Calculated properties

Within PET-MAD-S 1.6 (machine-learned potential), Li substituting for Ag in Ag2CuSbSe4 [I-42m] (1 in 8) is found to have a substitutional energy of -2.02 eV.
Within BLYP, Mg-site Ag (AgMg) in SrMgCu$_{2}$Si$_{2}$ [P-3m1] (sublattice concentration 1/4) (remark: doubtful: it includes the strain energy of another functional's geometry) is found to have a substitutional energy of 1.18 eV.
Zn-site Ga (GaZn) in MgHfZn$_{2}$ [Fm-3m] (sublattice concentration 1/16) was studied in HSE06, where its substitutional energy equals -0.07 eV.
Sb substituting for S (next to 5 Pb and 1 Sr) in SrPb3S4 [Cmmm] (1 in 16) was studied in vdW-DF2 (remark: doubtful: it includes the strain energy of another functional's geometry), where its substitutional energy equals 2.97 eV.
In-site Y (YIn) (11-fold site) in Pt$_{2}$In$_{3}$ [P-3m1] (sublattice concentration 1/18) was studied in HSE06 (remark: doubtful: it includes the strain energy of another functional's geometry), where its substitutional energy equals -1.31 eV.
Within PET-OMat-S (machine-learned potential), Te-site Cl (Cl$_{\mathrm{Te}}$) (next to 1 Pt and 2 V) in a sheet of PtV$_{2}$Te$_{6}$ (sublattice concentration 1/18) is found to have a substitutional energy of -0.95 eV.
Within r²SCAN, N-site Se (SeN) (site 1 of 2) in gamma-Nb$_{4}$N$_{3}$ [I4/mmm] (sublattice concentration 1/15) is found to have a substitutional energy of 4.12 eV.
Within HSE06, Mg-site Li (LiMg) (next to 12 Mg) in Mg$_{7}$Sb [Fm-3m] (sublattice concentration 1/28) (remark: doubtful: it includes the strain energy of another functional's geometry) is found to have a substitutional energy of 0.05 eV.
Within r2SCAN-L, Ti-site Rh (RhTi) in hexagonal titanium diboride (sublattice concentration 1/8) is found to have a substitutional energy of 4.01 eV.
P-site Se (SeP) in Al$_{4}$N$_{3}$P [P3m1] (sublattice concentration 1/4) was studied in LDA (remark: doubtful: it includes the strain energy of another functional's geometry), where its substitutional energy equals 0.42 eV.
Within PET-OMat-S+D3(BJ) (machine-learned potential), Ga-site Ta (TaGa) (site 2 of 2) in gamma-gallium selenide (sublattice concentration 1/14) is found to have a substitutional energy of 2.50 eV.
Sb-site P (PSb) (5-fold site) in uranium diantimonide [P4/nmm] (sublattice concentration 1/16) was studied in LDA (remark: doubtful: it includes the strain energy of another functional's geometry), where its substitutional energy equals -0.35 eV.